First-principles data

Compound & Functional & Remark & Result \\
\hline
amorphous 70In2O3-30Ga2O3 (mol%) & r2SCAN+rVV10 & a learned potential made the glass & material density 6.40 g/cm^3 \\
a-SiO0.364N1.091 & r2SCAN+rVV10 & a learned potential made the glass & phonon heat capacity C_v(100 K) in the harmonic approximation 0.172 J/g·K; phonon heat capacity C_v(150 K) in the harmonic approximation 0.321 J/g·K; phonon heat capacity C_v(200 K) in the harmonic approximation 0.462 J/g·K; phonon heat capacity C_v(250 K) in the harmonic approximation 0.585 J/g·K; phonon heat capacity C_v(300 K) in the harmonic approximation 0.691 J/g·K; phonon heat capacity C_v(400 K) in the harmonic approximation 0.850 J/g·K \\